Simulation summary

According to r2SCAN+rVV10, a Ti atom (in I3Ti; bonded to 3 I, and to 3 Si of the surface) of reacted TiI4 (split into I3Ti (on Si) and I (on Si)) on p(2×2) asymmetric-dimer reconstruction of clean Si(100) (coverage 0.85 × 10¹⁴ cm⁻²) (remark: other products may be lower) has a min. Ti-I bond distance of 2.53 Å, a longest Ti–I bond of 3.03 Å, a length of the shortest bond from titanium to surface silicon of 2.46 Å, a longest Ti–Si(surf) bond length of 2.98 Å and a height z (z = 0 at the top heavy atom of the adsorbate-free surface) of 1.2 Å.